r2SCAN+rVV10 predicts that TlTaSe3 (space group Pnma, #62) has a formation energy of -0.8 eV/atom.
r²SCAN gives the ScZr2N3 (110) surface (space group P4/nmm, #129) a surface energy σ of 1.5 J m-2.
r2SCAN, without spin-orbit coupling, over all directions gives Na2HgGeS4 (space group I-42m) an effective mass of electrons of 0.25 m_0.
r2SCAN, of the electrons alone, at long wavelengths predicts that orthorhombic antiperovskite Sr3SiO has a birefringence Δn of 0.017 and a refractive index of 3.325.
PBEsol, with HSE06's band energies gives CuAu2TaTe4 (space group P-42m, #111) (carriers: holes) a hole mobility along the highest-mobility axis (full matrix elements) of 680 cm2/V·s, a μ_p in the basal plane of a uniaxial (tetragonal, trigonal or hexagonal) crystal of 680 cm2/V·s, a μ_h along c (tetragonal, trigonal or hexagonal) of 280 cm2/V·s, a p-type weighted mobility μ_p(m_d*/m_0)^(3/2) of 130 cm2/V·s, a hole momentum relaxation time of 110 fs and a p-type Seebeck coefficient magnitude predicted by that model for 10¹⁸ carriers/cm³ of 370 uV/K.
G0W0 from r2SCAN predicts that KBaNb2O5F (space group P4/mmm, #123) has a quasiparticle band narrowing at the Fermi energy (G₀W₀ on top of r²SCAN) of 7 %, a G0W0 occupied bandwidth (r2SCAN starting point) of 0.95 eV and a G0W0 quasiparticle weight at the Fermi level (r2SCAN starting point) of 0.61.
r²SCAN gives La6AgIn3Se14 (space group P3, #143) a density ρ of 6.05 g/cc, a formation energy ΔE_cp relative to the most competing phases of 14 meV/atom and an E_coh of 4.57 eV/atom.
HSE06 gives YOBr (space group P4/nmm, #129) a theoretical E_g^dir of 5.77 eV.
r2SCAN+rVV10 gives Sc2CuZn (space group Fm-3m, #225) a formation energy of -0.3 eV/atom.
r²SCAN predicts that Ni3GaTe2 (space group P63/mmc, #194) has a ρ(300 K) of 22 uOhm cm.
PBEsol gives the Li2In3Ge3 (132) surface (space group Imm2, #44) a surface energy σ of 0.7 J m-2.
r2SCAN+U predicts that BaCu10O6 (space group P42212) has a formation energy of -0.8 eV/atom.
r2SCAN+rVV10 gives Mg2In4Se3S5 (space group Cm, #8) a B_0 of 69 GPa.
r2SCAN+rVV10 predicts that RbNbS2 (space group P63/mmc) has a lightest principal electron mass of 0.52 m_0, an effective electron mass m_n* in the direction of largest mass of 1.54 m_0, a vertical energy gap from the conduction band edge to the next band up of 0.02 eV, a minimum interband spacing to the next-higher band over near-edge electron states of 0.00 eV, an absolute CBM offset between spin channels of 0.00 eV and a m_h* along the lightest direction of 0.36 m_0.
HSE06 gives SrO (space group P63/mmc, #194) a theoretical electronic band gap of 4.8 eV. Measurements on SrO (Fm-3m) find a band gap of 5.77 eV.
r²SCAN predicts that Be2PN3 (space group Cmc21, #36) has a density ρ of 3.23 g/cc, a formation energy ΔE_cp relative to the most competing phases of -164 meV/atom and an E_coh of 5.39 eV/atom.
r2SCAN+rVV10 gives ZnIn6SiAs2Se9 (space group P3m1) a G of 15 GPa and a Young's modulus (Y) of 39 GPa.
perturbation theory (r2SCAN) predicts that RbCu2TaTe4 (space group Ama2, #40) (temperature: 300, bands: hse06, carriers: electrons, doping: 19) has a clamped-ion permittivity ε_∞ used for AMSET transport calculations of 6.9.
PBEsol predicts that CaThV2O8 (space group I-4, #82) has a density ρ of 5.59 g/cc and a formation energy ΔE_cp relative to the most competing phases of 32 meV/atom.
rev-vdW-DF2 predicts that BeH2 (space group Cmce, #64) has a formation energy of 0.0 eV/atom. When BeH2 (phase not stated) is measured, the formation enthalpy is -19 kJ/mol (298 K).
r²SCAN predicts that Cs2TiSnW2O8(AsO4)2 (space group P3, #143) has a theoretical E_g^dir of 3.10 eV.
HSE06 gives In4Ta4O3(CN2)F16 (space group I4mm, #107) (no spin) a formation energy of -2.6 eV/atom.
r²SCAN gives Fe7Ga12Al12 (space group Pm-3, #200) an average volume per atom of 14 Å3/atom.
r2SCAN+rVV10, at 0 K, by one route predicts that BaLaInSe4 (space group P21, #4) has a spontaneous polarization of 18.0 μC/cm².